{"formula": "Sc3MnAl3Si2", "sg": "P31m", "xc": "PBEsol+DMFT", "remark": "not the ground state", "maximum PM-phase persistent d-shell moment [μB]": 1.970, "largest instantaneous d-shell magnetic moment [μB]": 2.596}
{"formula": "Al3Fe8(10-11)", "sg": "#166", "case": "6.9 Å thick layer", "xc": "PBEsol+DMFT", "maximum PM-phase persistent d-shell moment [μB]": 2.467, "largest instantaneous d-shell magnetic moment [μB]": 2.708}
{"formula": "TiVFeCo", "sg": "F-43m", "case": "(110) surface, 6.1 Å film", "xc": "PBEsol+DMFT", "maximum PM-phase persistent d-shell moment [μB]": 0.619, "largest instantaneous d-shell magnetic moment [μB]": 2.125, "quasiparticle mass enhancement": 1.636}
{"formula": "Mn2Ge(001)", "sg": "#139", "case": "18.4 Å thick layer", "xc": "PBEsol+DMFT", "maximum PM-phase persistent d-shell moment [μB]": 2.477, "largest instantaneous d-shell magnetic moment [μB]": 2.929}